1. Sr3SiO5 [P4/ncc]: r2SCAN+U ΔSCF, scaled to measurement Ce³⁺ 4f→5d_1 excitation energy 3.04 eV, Ce³⁺ 5d–4f emission energy 2.60 eV